First-principles data

GGA-PBEsol predicts that Fe1 Mn1 Ti2 in P4/mmm, #123 has an elastic stiffness constant C12 of 117.9 GPa, an elastic stiffness constant C13 of 109.6 GPa, an elastic stiffness constant C33 of 378.3 GPa, an elastic stiffness constant C44 of 67.49 GPa, a highest spin magnetic moment among all atomic sites of 0.622 Bohr magnetons and a Hill-averaged Poisson ratio of 0.308. r2SCAN+SOC gives Ca1 Mg1 Y1 Zn1(110) surface in P4mm, #99 (12.6-Å-thick slab) a vacuum work function of 3.16 eV. r²SCAN gives aluminum incorporated on the vanadium sublattice (Al_V) (site 1 of 3) in O8 Ti1 V3 in P1, #1 (1/9 substitution) a lattice constant a of 3.657 Å, a cell length b of 6.286 Å, a c-axis length of 6.462 Å, an average of the 6 shortest interatomic distances from the doping site of 1.908 Å and a relative variation of the volume per atom of -0.690 %. HSE gives Ni1 Ru4(010) surface in Immm, #71 (7.4-Å-thick slab) a density of states within about 0.2 eV of the Fermi energy of 0.916 states/eV per atom. MACE-MPA-0 (machine-learned potential) gives tellurium incorporated on the bromine sublattice (Te_Br) (2-fold site) in Br3 Cd1 In1 in Pnma, #62 (1/24 substitution) an energy of substitution of 1.42 eV. HSE gives Gd2 S3(001) surface in Pnma, #62 (15.1-Å-thick slab) an electron affinity χ of 3.32 eV. MACE-MPA-0 (machine-learned potential) gives Al1 C1 O1 Y1 in R3̄m, #166 a GH of 90.07 GPa, a Hill-averaged Young's modulus of 226.6 GPa, an elastic stiffness constant C11 of 278.4 GPa, an elastic stiffness constant C12 of 97.97 GPa, an elastic stiffness constant C13 of 96.64 GPa and an elastic stiffness constant C33 of 263.3 GPa. rev-vdW-DF2 gives a neutral tungsten monovacancy (V_W) in Hf1 Si1 W1 in Pnma, #62 (24 atoms per supercell) a density of states within about 0.4 eV of the Fermi energy of 0.379 states/eV per atom. r²SCAN gives P2 Sr1 Zn2(112̄0) surface in P3̄m1, #164 (4.0-Å-thick slab) a surface energy per unit area of 0.70 J m⁻². r²SCAN predicts that Sr2PtNi3Ge4 in C222 has a lattice constant a of 5.929 Å, a cell length b of 5.974 Å and a c-axis length of 10.02 Å. HSE12 gives Ca1 Cd2 Cs2 S4 in C2/m, #12 a theoretical lowest direct bandgap of 3.322 eV. HSE gives Ag2 Al1 Ti3 in P4/mmm, #123 a spin polarization near the Fermi level of 8.90 % and a highest spin magnetic moment among all atomic sites of 1.016 Bohr magnetons. HSE gives Ca4 Pt3(101̄1) surface in R3̄m, #166 (12.4-Å-thick slab) a vacuum work function of 2.61 eV. SG4 gives ordered Cd₀.₅Hg₀.₅S(101̄0) surface in R3̄m, #166 (7.1-Å-thick slab) a theoretical bandgap of 0.37 eV. HSE gives C4 Ta1 Ti3 in Cmmm, #65 a density of states within about 0.4 eV of the Fermi energy of 0.181 states/eV per atom. GGA-PBEsol predicts that Co3 Ni1 Pt4(100) surface in I4/mmm, #139 (9.4-Å-thick slab) has a magnetic moment per atom of 1.01 μ_B/atom. GGA-PBEsol gives a neutral gadolinium monovacancy (V_Gd) (site 1 of 4) in Ba3 Gd4 O9 in R3, #146 (32 atoms per supercell) a M_tot per cell of 46 Bohr magnetons and a highest spin magnetic moment among all atomic sites of 6.825 Bohr magnetons. r²SCAN predicts that Ca1 In2 Ni2(110) surface in C2/m, #12 (11.1-Å-thick slab) has a mean nearest-neighbour distance of 2.537 Å, a film thickness measured between the outermost atomic centers of 10.02 Å and a closest atom–atom distance of 2.302 Å. HSE predicts that Pb5 S7 Sn2(001) surface in P1̄, #2 (9.2-Å-thick slab) has a VBM depth below vacuum of 4.94 eV. EV93 gives Ni1 O5 Ti2(001) surface in Cmcm, #63 (14.8-Å-thick slab) an electron affinity χ of 3.25 eV. GGA-PBEsol gives Au1 Pd1 Pt4(110) surface in P4/mmm, #123 (7.9-Å-thick slab) a density of states within about 0.2 eV of the Fermi energy of 1.655 states/eV per atom. HSE gives Nb1 Ni2 Ti1 Zn2(101̄0) surface in P3̄m1, #164 (14.7-Å-thick slab) a theoretical bandgap of 0.00 eV. r2SCAN+rVV10 gives a neutral Cu interstitial in Hf2Se3Te in Cm (36-atom cell) a theoretical E_gap (HOMO-LUMO) of 0.000 eV. HSE gives Ir2 Rh7(112̄0) surface in P3̄1m, #162 (9.3-Å-thick slab) (remark: doubtful: it includes the strain energy of another functional's geometry) a surface energy per unit area of 2.67 J m⁻².